First-principles data

With GGA-PBE, we obtain for a neutral Cs vacancy in CsCl-type CsI (space group Pm-3m) (32-atom cell) a mean outward displacement of first-shell atoms from the defect site of 0.129 Å and a largest displacement magnitude among host-lattice atoms of 0.253 Å.
Calculations on V_Ni× (next to 4 As and 8 Ni) in As1 In1 Ni6 (space group P4/mmm, No. 123) (periodic cell with 32 atoms) with GGA-PBE yield a mean outward displacement of first-shell atoms from the defect site of -0.036 Å and a largest displacement magnitude among host-lattice atoms of 0.055 Å.
Calculations on v_C× (site 3 of 6) in C6 Nb1 Ta2 Ti2 V1 (space group Amm2, No. 38) (periodic cell with 24 atoms) with r²SCAN yield a mean outward displacement of first-shell atoms from the defect site of 0.074 Å and a largest displacement magnitude among host-lattice atoms of 0.091 Å.
Calculations on V_C× in silicon carbide (space group Imm2, No. 44) (+2.25% biaxial strain in the (110) plane, 32-atom supercell) with GGA-PBE yield a mean outward displacement of first-shell atoms from the defect site of -0.035 Å and a largest displacement magnitude among host-lattice atoms of 0.235 Å.